Computed values

freestanding HfO2 membrane with (001) faces and 6 cation layers, derived from the monoclinic P21/c polymorph, bare 2×1 supercell of 53 Å² with 2 Nd substituting for Hf and 1 O vacancy, dopants in cation layer 2 from the surface by LDA on r²SCAN+rVV10 geometries (remark: the same calculation in r2SCAN+rVV10 missed its lab check; the doped film is only metastable with the dopants in the middle) → segregation energy relative to the film centre, negative if favourable -0.350 eV per Nd